Within HSE06, ScSbIn2O6 in R3 (2 + 2 superlattice) is found to have an average volume per atom of 13.1 Å³ per atom.